Task: estimate the r2SCAN+rVV10 result for CsCuZnTe2 (Cmme).
Answer: EFG Vzz (Te) 9.04 ×10²¹ V/m² and asymmetry parameter η of the Te EFG tensor 0.60

Task: estimate the r2SCAN+rVV10 result for ZrGeTe3Se (Cmc21).
Answer: hole effective mass along c 0.46 m₀, m*h,b 0.61 m₀ and m*h,a 0.98 m₀